First-principles data

Crystal; Symmetry; Method; Result
PuAg₃Br₇; Cm; r2SCAN+rVV10; "hole effective mass at 23° from the c axis 2.1 m_0; hole eff. mass (b direction) 2.5 m_0; m*_h (2° off [101̄]) 8.9 m_0"
RuAg₂SrCl₈; P1̄; r2SCAN+rVV10; "hole effective mass at 21° from the normal to the ac plane 5.8 m_0; m*_h (12° off [011]) 9.5 m_0; hole eff. mass (2° from a) 14 m_0"